Compound	Symmetry	Case	Method	Remark	Result	experiment
AlBeCuSiPN5	No. 20	(111) surface	DFT (r2SCAN)	may be polar	surface energy 2.38 J/m2	-
Bi4TeSe4S	No. 166	-	r²SCAN+rVV10	-	shear modulus 20 GPa; Young's modulus 51 GPa	-
lutetium yttrium telluride (Lu6Y4Te15)	No. 12	temperature: 300, carriers: electrons, doping: 19	r²SCAN's bands with HSE06's correction to the gap (with spin-orbit coupling)	-	theoretical band gap with spin-orbit coupling 0.94 eV	-
LiFeO2	C2/m	-	hybrid DFT (HSE06)	-	largest atomic moment 4.04 μB; magnetisation 1.58 T	LiFeO2 (tetragonal, I41/amd): ordered moment = 4.5 μB (for Fe, 77 K)
Sr23SiO24	No. 38	(120) surface	DFT (r2SCAN)	may be polar	surface energy 0.76 J/m2	-
RuSn intermetallic	No. 198	-	DFT (r2SCAN)	-	energy of formation -0.04 eV/atom	-
iridium platinum silicide (IrPt7Si4)	No. 215	-	RPBE	+2.60 eV on another face	adsorption energy of C by RPBE 3.08 eV	-
Ba6CuSb2	P-62m	(11-20) surface	DFT (r2SCAN)	-	surface energy 0.38 J/m2	-